Ta7WSi16 in P3121, (0001) surface | PBEsol | surface formation energy 2.5 J m⁻²
Sr₈As₂Te₅ in R3̄m | r2SCAN+rVV10 | volume 36 A^3/atom
Ac₂Si₂S₇ in P1̄ | HSE06 | magnetic moment 0.0 μB per atom
ZnBeTe₂ in Pna2₁ | a search for surface states (r2SCAN+rVV10) (remark: may differ on a face or cut of like energy) | calculated part of the energy gap E_g taken up by surface states 0.09 eV | calculated extent of occupied surface states into the band gap 0.00 eV | calculated extent of unoccupied surface states into the band gap 0.09 eV
AlAsO₄ in Cmmm | a fit to the RPA's screening (on r2SCAN's bands) | range-separation parameter 1.51 Å⁻¹
Cs₂Cu₃InTe₄ in Ibam | HSE06 | calculated smallest valence-to-conduction band separation at the same k-point 1.65 eV | calculated fundamental gap including spin–orbit effects 1.30 eV
NaNd₃Al₂O₈ in Amm2 | G0W0@r2SCAN (remark: 4f levels left out) | minimum direct G0W0 band gap (r2SCAN starting point) 5.40 eV | lowest direct bandgap relative to the fundamental bandgap (one-shot GW from r2SCAN) 0.00 eV
LiYH₄ in I4₁/a | r2SCAN | volume 11 A^3/atom
Ti₂PbO in Cmcm | r2SCAN | largest site-resolved magnetic moment 0.39 μ_B | saturation magnetization 0.04 T | absolute value of the spin polarization at E_F 12 % | energy of the lowest non-ferromagnetic order relative to the ferromagnetic state -4.5 meV per magnetic atom
Bi2O3 in I213 | HSE06 | calculated smallest valence-to-conduction band separation at the same k-point 3.25 eV [expt.: Bi2O3 (β, tetragonal, P-421c): band gap 2.58 eV]
BeAl₂O₄ in Fd3̄m, start: r²SCAN | GW (G0W0@r2SCAN) | calculated VBM–CBM gap 10.2 eV [expt.: BeAl2O4 (Pnma): band gap 9.0 eV (approximate value)]
ordered In₀.₅Ga₀.₅N in C222 | r2SCAN | formation energy -0.3 eV/atom